intermetallic Ag<sub>2</sub>Cu<sub>3</sub>Al<sub>5</sub> (space group Cm, #8), -2.4% biaxial (100) strain at constant perpendicular cell length by DFT (PBEsol) => calculated band gap E<sub>g</sub> 0.00 eV
magnesium niobium oxide (Mg<sub>4</sub>Nb<sub>2</sub>O<sub>9</sub>) (space group P321, #150), P321-ordered, unlike-pair fraction 8% by HSE06 hybrid DFT => calculated minimum direct band gap 3.583 eV, total energy with respect to the P-3c1-ordered phase 136.3 meV atom⁻¹
Li<sub>2</sub>PbSnS<sub>2</sub>Se<sub>2</sub> (space group P2, #3), P2-ordered, unlike-pair fraction 44% by HSE06 hybrid DFT => calculated band gap E<sub>g</sub> 2.63 eV
lutetium indium carbide (LuIn<sub>3</sub>C<sub>3</sub>) (space group P6<sub>3</sub>/mmc, #194) by PET-OMat-S (machine-learned potential) => formation energy 0.49 eV/atom